{"formula": "interstitial Fe inside the layer in free-standing monolayer 2H-MoS2", "xc": "DFT-HSE06", "remark": "the same atoms are lower as another defect; a hybrid suits the metal reservoir poorly; not checked against measurements", "E^f[D^0] with bcc Fe as the Fe reservoir [eV]": 5.70}
{"formula": "Mo on W's site beside O on Se's site in free-standing monolayer 2H-WSe2", "xc": "DFT-HSE06", "remark": "not checked against measurements", "formation energy when neutral (from bcc Mo, O2 gas, bcc W and solid Se) [eV]": -1.68}